Computed values

Within r2SCAN, Ca2PtRhSi2 in P21/m is found to have an a of 7.250 angstrom, a b of 4.047 angstrom, a c lattice constant of 8.103 angstrom, a ρ of 6.066 g/cc, an average nearest-neighbor distance of 2.634 angstrom and a conventional unit cell angle β of 90.03 deg.
Within LDA, the LaYSeS(11-20) surface in R3m (12.1 Å thick film) is found to have a work function Φ of 2.83 eV.
A neutral Ga vacancy (next to 8 Ga and 4 Sc) in Sc2CoNiGa10 in P4/mmm (supercell size: 28 atoms) was studied in r2SCAN, where its average DOS within approximately ±0.4 eV of the Fermi level equals 0.326 states/eV per atom.
the Pt3Ag2(110) surface in I4/mmm (3.9 Å thick film) was studied in r2SCAN (remark: doubtful), where its average DOS within approximately ±0.2 eV of the Fermi level equals 1.074 states/eV per atom.
Within r2SCAN, a substitutional N impurity at the Te site in Zr5Te4 in I4/m (1/12 substitution) is found to have an a of 10.93 angstrom, a c lattice constant of 3.786 angstrom, a ⟨d⟩ from the doped site to its 6 NNs of 2.501 angstrom and a volumetric strain based on volume per atom of -1.281 %.
Within r2SCAN, BaSr in I41/amd is found to have an average DOS within approximately ±0.2 eV of the Fermi level of 1.091 states/eV per atom.
Within PBEsol, a (100)-oriented slab of Mn2Pt5Zn (slab thickness ca. 8 Å, Miller indices {110} referred to the underlying cubic lattice) is found to have a work function Φ of 4.74 eV.
Within PBEsol, the Au2AgZn(110) surface in P4/mmm (8.3 Å thick film) is found to have a surface formation energy of 1.10 J m-2.
Within MS-PBEl, Y3PS2 in P-3m1 is found to have an average DOS within approximately ±0.2 eV of the Fermi level of 0.356 states/eV per atom.
GaAl3P2As2 in P-4m2 was studied in TASK, where its calculated largest Eg near the Fermi energy equals 2.431 eV and its calculated electronic gap between occupied and empty levels equals 2.431 eV.
Within TM, K2TeI2Br2 in Fmmm is found to have a harmonic mean of the directional hole effective masses of 1.677 m_e and a mixing enthalpy with respect to I4/mmm K2TeI4 and I4/mmm K2TeBr4 of -8.645 meV per atom.
Within PBEsol, a substitutional Au impurity at the Nb site (11-fold site) in Nb5Si3 in I4/mcm (dopant: Au, 10%) is found to have an average DOS within approximately ±0.4 eV of the Fermi level of 0.461 states/eV per atom.
Sr2Mg5In3 in P-4m2 was studied in optB88-vdW (remark: doubtful), where its average DOS within approximately ±0.4 eV of the Fermi level equals 0.495 states/eV per atom.
Within HSE06, the Mg3AgCu2(110) surface in P4/mmm (8.8 Å thick film) (remark: doubtful: it includes the strain energy of another functional's geometry) is found to have a surface formation energy of 0.95 J m-2.
Within rVV10, a neutral Ga antisite on the Se site (site 1 of 3) in InGa3Se3S in R3m (vs. pure elements, 32 atoms/cell) is found to have an energy of formation of 2.54 eV.
A substitutional Al impurity at the Zn site (site 4 of 4) in Ir3Zn7 in P-1 (1/21 substitution) was studied in r2SCAN, where its substitution energy E_sub equals -0.51 eV.